DFT results

[r2SCAN+rVV10] monoclinic La₆AsP₅ (space group No. 12): interband ε2 (3 eV) = 7.6, interband ε2 (5 eV) = 6.9
[r²SCAN] Au2HfAl (space group P63/mmc): interband ε2 (3 eV) = 18, interband ε2 (5 eV) = 10
[r2SCAN+rVV10] monoclinic Al₂LaBa₂P₄ (space group No. 12): interband ε2 (0.5 eV) = 16, interband ε2 (0.75 eV) = 8.4, interband ε2 (1 eV) = 5.0, interband ε2 (1.25 eV) = 2.9, interband ε2 (1.5 eV) = 2.0, interband ε2 (2 eV) = 3.5
[r²SCAN] MgRh5In4 (space group P4/mmm): interband ε2 (0.5 eV) = 25, interband ε2 (0.75 eV) = 24, interband ε2 (1 eV) = 25, interband ε2 (1.25 eV) = 24, interband ε2 (1.5 eV) = 21, interband ε2 (2 eV) = 18
[r²SCAN] monoclinic Zn₂IrTi (space group No. 11): interband ε2 (3 eV) = 18, interband ε2 (5 eV) = 11
[r²SCAN] monoclinic GaZn₆AuBa₂ (space group No. 12): interband ε2 (3 eV) = 12, interband ε2 (5 eV) = 4.0
[r²SCAN] antiperovskite Sc3InC (space group Pm-3m): interband ε2 (3 eV) = 16, interband ε2 (5 eV) = 9.9
[r²SCAN] rhombohedral SnRu₄Sc₃ (space group No. 166): interband ε2 (3 eV) = 15, interband ε2 (5 eV) = 14